compound  space group  case  functional  remark  result
NbIrIn(10-10) surface  P-62m  t_film = 13.3 Å  GGA-PBEsol  -  density of electronic states g(E) within roughly 0.2 eV on either side of the Fermi level 0.576 states/eV per atom
Sr5Sn2  -  (001) film, about 8 Å thick  WC  -  density of electronic states g(E) within roughly 0.2 eV on either side of the Fermi level 0.698 states/eV per atom
Ce2Si7  Cmmm  (110) surface, 17.1 Å film  GGA-PBEsol  doubtful: the average over energy may be far from the value at the Fermi level itself, and can even change the other way  density of electronic states g(E) within roughly 0.2 eV on either side of the Fermi level 0.947 states/eV per atom
MgScAu2  -  (110)-oriented film, roughly 9 angstroms thick  DFT-LDA  -  density of electronic states g(E) within roughly 0.2 eV on either side of the Fermi level 0.627 states/eV per atom
TiNb2Mo3(100) surface  Cmm2  t_film = 9.5 Å  HSE03  -  density of electronic states g(E) within roughly 0.2 eV on either side of the Fermi level 0.858 states/eV per atom
Pd7Cu5(100) surface  C2/m  t_film = 10.8 Å  r2SCAN+SOC  -  density of electronic states g(E) within roughly 0.2 eV on either side of the Fermi level 1.206 states/eV per atom
Ba2Ca3Ag2  C2/m  (001) surface, 8.8 Å film  HSE  -  density of electronic states g(E) within roughly 0.2 eV on either side of the Fermi level 0.667 states/eV per atom
In5S7(110) surface  C2/m  t_film = 10.8 Å  GGA-PBEsol  -  density of electronic states g(E) within roughly 0.2 eV on either side of the Fermi level 0.253 states/eV per atom
IrNi4(110) surface  I4/m  t_film = 11.9 Å  GGA-PBEsol  -  density of electronic states g(E) within roughly 0.2 eV on either side of the Fermi level 1.755 states/eV per atom; spin polarization around the Fermi energy -11.86 %; largest single-site spin moment (m_max) 0.435 Bohr magnetons
Ca2GaAl2(010) surface  C2/m  t_film = 4.5 Å  HSE  -  density of electronic states g(E) within roughly 0.2 eV on either side of the Fermi level 0.416 states/eV per atom
Nb4Mo  -  (110)-oriented film, approximately 10 Å thick, {310} in cubic notation  AM05  -  density of electronic states g(E) within roughly 0.2 eV on either side of the Fermi level 1.053 states/eV per atom
MgYPt2(110) surface  Fm-3m  t_film = 7.0 Å  GGA-PBEsol  doubtful  density of electronic states g(E) within roughly 0.2 eV on either side of the Fermi level 0.296 states/eV per atom
Ca2Pt2GaSn3(010) surface  Cm  t_film = 10.9 Å  optPBE-vdW  -  density of electronic states g(E) within roughly 0.2 eV on either side of the Fermi level 0.378 states/eV per atom
Ca2Mg4Zn(0001) surface  R-3m  t_film = 14.8 Å  GGA-PBEsol  -  density of electronic states g(E) within roughly 0.2 eV on either side of the Fermi level 0.727 states/eV per atom
SrAu2Ga2Sn  -  (11-20)-oriented film, approximately 9 Å thick, with Cd on the outermost Au sites  OFR2  -  density of electronic states g(E) within roughly 0.2 eV on either side of the Fermi level 0.403 states/eV per atom
Ga  Cmcm  (010) surface, 12.0 Å film  LDA+SOC  -  density of electronic states g(E) within roughly 0.2 eV on either side of the Fermi level 0.432 states/eV per atom
Zr4C3P(11-20) surface  R-3m  t_film = 8.4 Å  TASK  -  density of electronic states g(E) within roughly 0.2 eV on either side of the Fermi level 0.240 states/eV per atom
CaRhSn2  -  (001)-oriented film, roughly 15 angstroms thick  HSE  doubtful  density of electronic states g(E) within roughly 0.2 eV on either side of the Fermi level 0.347 states/eV per atom
ordered Sr0.5Ca0.5Ag(110) surface  P4/mmm  t_film = 10.6 Å  HSE  -  density of electronic states g(E) within roughly 0.2 eV on either side of the Fermi level 0.566 states/eV per atom
RhPd3(100) surface  I4/mmm  t_film = 7.7 Å  HSE12s  -  density of electronic states g(E) within roughly 0.2 eV on either side of the Fermi level 0.429 states/eV per atom; spin polarization around the Fermi energy -71.97 %; largest single-site spin moment (m_max) 1.793 Bohr magnetons
B20 NiSi  P2_13  -  HSE  -  density of electronic states g(E) within roughly 0.2 eV on either side of the Fermi level 0.227 states/eV per atom
V6Mo(100) surface  C2/m  t_film = 17.8 Å  r²SCAN  -  density of electronic states g(E) within roughly 0.2 eV on either side of the Fermi level 1.373 states/eV per atom
ordered Ba0.5Sr0.5  -  (001)-oriented film, approximately 10 Å thick, with Ca on the outermost Sr sites  r²SCAN  -  density of electronic states g(E) within roughly 0.2 eV on either side of the Fermi level 1.392 states/eV per atom
SrIrBN(100) surface  P4/nmm  t_film = 16.9 Å  r²SCAN  -  density of electronic states g(E) within roughly 0.2 eV on either side of the Fermi level 0.440 states/eV per atom
Co3AuSn2(10-10) surface  P-3m1  t_film = 11.2 Å  GGA-PBEsol  -  density of electronic states g(E) within roughly 0.2 eV on either side of the Fermi level 0.932 states/eV per atom; spin polarization around the Fermi energy -40.41 %; largest single-site spin moment (m_max) 1.390 Bohr magnetons
Zr4GaSnC2(11-20) surface  P-6m2  t_film = 6.6 Å  HSE12s  -  density of electronic states g(E) within roughly 0.2 eV on either side of the Fermi level 0.571 states/eV per atom
CaZn2GaAl(100) surface  I-4m2  t_film = 4.1 Å  DFT-LDA  -  density of electronic states g(E) within roughly 0.2 eV on either side of the Fermi level 0.643 states/eV per atom
Ti3FeIr2(110) surface  P4/mmm  t_film = 10.3 Å  DFT-LDA  -  density of electronic states g(E) within roughly 0.2 eV on either side of the Fermi level 0.935 states/eV per atom
Sc5Ag4In(110) surface  P4/mmm  t_film = 4.8 Å  HSE  -  density of electronic states g(E) within roughly 0.2 eV on either side of the Fermi level 0.764 states/eV per atom
Ta4NbW  P4/mmm  (101) surface, 9.3 Å film  GGA-PBEsol  -  density of electronic states g(E) within roughly 0.2 eV on either side of the Fermi level 1.170 states/eV per atom
In3AsS2  Immm  -  TASK  -  density of electronic states g(E) within roughly 0.2 eV on either side of the Fermi level 0.226 states/eV per atom
Sc3RhCo2(101) surface  P4/mmm  t_film = 8.9 Å  HSE  doubtful  density of electronic states g(E) within roughly 0.2 eV on either side of the Fermi level 0.292 states/eV per atom; spin polarization around the Fermi energy 25.10 %